Nb2Si3C5 (R3m) was studied in LDA, where its density of states within about 0.2 eV of the Fermi level equals 0.248 states/eV per atom.

Pt3NiSi4 (Pm) was studied in LDA, where its density of states within about 0.2 eV of the Fermi level equals 0.280 states/eV per atom.

AgCu₂Al (F4̄3m, #216) (pressurized to 6 GPa) was studied in WC, where its density of states within about 0.2 eV of the Fermi level equals 0.258 states/eV per atom and its mean Fermi velocity equals 12.52 10⁵ m/s.

Within r²SCAN, Au₃Ge (Fm3̄m, #225) (pressurized to 5 GPa) is found to have a density of states within about 0.2 eV of the Fermi level of 0.168 states/eV per atom and a mean Fermi velocity of 12.67 10⁵ m/s.

GeSi3C3Sn (Cm) (-0.5% biaxial strain in the (100) plane) was studied in r²SCAN, where its density of states within about 0.2 eV of the Fermi level equals 0.080 states/eV per atom, its energy relative to the unstrained cell equals 0.874 meV/atom and its mean in-plane stress, positive in tension equals -1.911 GPa.

Measurements on Mn3ZnN (Pm-3m) find an ordered moment of 1 μB (cubic, for Mn, 4.2 K, Mn II site). Within r²SCAN, Mn₃ZnN (Pm3̄m, #221) (remark: not the ground state) is found to have a density of states within about 0.2 eV of the Fermi level of 0.471 states/eV per atom, a spin polarisation near the Fermi level of -27.76 % and a largest spin moment on one atom of 3.210 μB.

Within optB88-vdW, BiSbO₂Se₂ (Cmmm, #65) is found to have a density of states within about 0.2 eV of the Fermi level of 0.486 states/eV per atom.

Within GGA-PBEsol, HfTi₂NbN₄ (P4mm, #99) (+0.75% isotropic strain within the (100) plane) is found to have a density of states within about 0.2 eV of the Fermi level of 0.400 states/eV per atom, an energy relative to the unstrained cell of 1.923 meV/atom and a mean in-plane stress, positive in tension of 4.252 GPa.